Simulation summary

- ordered Sn<sub>0.25</sub>Ge<sub>0.25</sub>Si<sub>0.5</sub>(001) slab (space group I-42d): r2SCAN surface energy 1.10 J/m2
- ZrCuRbS<sub>3</sub>(101) slab (space group Pnma): r2SCAN surface energy 0.42 J/m2
- Nb<sub>4</sub>CuLa<sub>8</sub>Li<sub>3</sub>O<sub>24</sub>(11-1) slab (space group P-1): r2SCAN surface energy 0.90 J/m2
- BeLa<sub>3</sub>N<sub>3</sub>(101) slab (space group P4/mmm): r2SCAN surface energy 1.09 J/m2
- Sn<sub>3</sub>As<sub>2</sub>O(211) slab (space group Cm): r2SCAN surface energy 0.27 J/m2
- Sn<sub>3</sub>Be<sub>19</sub>Ge<sub>20</sub>P<sub>38</sub>(110) slab (space group P2): r2SCAN (remark: may be polar) surface energy 1.08 J/m2
- Zr5Tl4C4 (space group P-3m1), (0001) surface: r2SCAN surface energy 0.17 J/m2
- Al<sub>3</sub>MnSc<sub>2</sub>(01-15) slab (space group R-3m): r2SCAN surface energy 1.68 J/m2
- CuTa<sub>3</sub>Hf<sub>2</sub>C<sub>4</sub>N<sub>2</sub>(0001) slab (space group R-3m): r2SCAN surface energy 1.29 J/m2
- CsBiO2 (space group Pbcm), (100) surface: r2SCAN surface energy 0.06 J/m2
- PtTe8 (space group R-3), (01-15) surface: r²SCAN+rVV10 surface energy 0.37 J/m2
- ThTl<sub>2</sub>Te<sub>3</sub>(101) slab (space group Fddd): r²SCAN+rVV10 surface energy 0.40 J/m2
- Zn<sub>8</sub>Cd<sub>7</sub>GdAsTe<sub>7</sub>Se<sub>8</sub>(01-15) slab (space group R3m): r2SCAN (remark: may be polar) surface energy 0.48 J/m2
- ReNb<sub>7</sub>Ta<sub>7</sub>IrO<sub>40</sub>(-112) slab (space group P1): r2SCAN surface energy 0.86 J/m2
- YLi<sub>3</sub>Sb<sub>2</sub>(01-13) slab (space group P-3m1): r²SCAN+rVV10 surface energy 0.75 J/m2
- CrRe2N2 (space group Pbcm), (001) surface: r2SCAN surface energy 1.74 J/m2
- PtNiW(015) slab (space group Imm2), nonmagnetic calculation: r2SCAN surface energy 2.87 J/m2
- Ga<sub>2</sub>CuMg(103) slab (space group P4/mmm): r2SCAN surface energy 0.70 J/m2
- GaRuThH<sub>2</sub>(11-24) slab (space group P6<sub>3</sub>/mmc): r2SCAN surface energy 1.23 J/m2
- Ir<sub>2</sub>LaGe<sub>2</sub>(104) slab (space group P4/nmm): r2SCAN surface energy 1.45 J/m2
- FeGeSi30 (space group P1), (112) surface, no spin: r2SCAN (remark: perhaps lowered by a distortion) surface energy 1.48 J/m2
- Rh<sub>7</sub>Ca<sub>4</sub>As<sub>6</sub>(110) slab (space group Im-3m): r2SCAN surface energy 1.22 J/m2
- AgGaTe2 (space group I-42d), (110) surface: r²SCAN+rVV10 surface energy 0.40 J/m2
- SnCaCs<sub>2</sub>I<sub>6</sub>(10-1) slab (space group P2<sub>1</sub>/c): r²SCAN+rVV10 (remark: perhaps lowered by a distortion) surface energy 0.26 J/m2
- SrBi<sub>6</sub>O<sub>20</sub>P<sub>4</sub>(-211) slab (space group P-1): r2SCAN (remark: perhaps lowered by a distortion) surface energy 0.61 J/m2
- AlPt<sub>7</sub>(111) slab (space group Fm-3m): r2SCAN surface energy 1.64 J/m2
- Pa<sub>4</sub>CuTl<sub>11</sub>F<sub>32</sub>(100) slab (space group Pm): r2SCAN surface energy 0.22 J/m2
- Bi<sub>3</sub>B<sub>4</sub>Br<sub>5</sub>(-111) slab (space group P1): r²SCAN+rVV10 (remark: may be polar) surface energy 0.25 J/m2
- RhSc<sub>7</sub>Bi<sub>8</sub>Sr<sub>16</sub>O<sub>48</sub>(-111) slab (space group P-1): r2SCAN (remark: may be polar) surface energy 1.25 J/m2
- pyrochlore lead pyrotantalate(111) slab: r²SCAN+rVV10 (remark: may be polar) surface energy 1.62 J/m2
- Zn<sub>3</sub>Li<sub>2</sub>Na<sub>2</sub>S<sub>5</sub>(11-20) slab (space group R3m): r2SCAN surface energy 0.50 J/m2
- mercury(II) metavanadate(001) slab (space group Pbca): r²SCAN+rVV10 surface energy 0.56 J/m2